Computed values

grain-boundary diffusion of Ta along the (20-21)[1-210] symmetric tilt boundary of hcp Ru by RPBE (remark: the same calculation in r2SCAN missed its lab check) => activation energy including any defect formation (along [1-210]) 3.18 eV, activation energy including any defect formation (along [10-1-4]) 4.27 eV, activation energy in the easiest direction minus the bulk's -1.56 eV, activation energy in the easiest direction minus the bulk's, plus the segregation energy -2.07 eV
C diffusion along the Σ9 (114)[1-10] STGB in fcc Cu by PBEsol (remark: the same calculation in r2SCAN missed its lab check) => activation energy including any defect formation (along [1-10]) 0.82 eV, activation energy including any defect formation (along [22-1]) 1.48 eV, activation energy in the easiest direction minus the bulk's -0.38 eV, activation energy in the easiest direction minus the bulk's, plus the segregation energy -0.95 eV
Al diffusion in bulk fcc Rh by RPBE (remark: the same calculation in r2SCAN missed its lab check) => activation energy including any defect formation 3.21 eV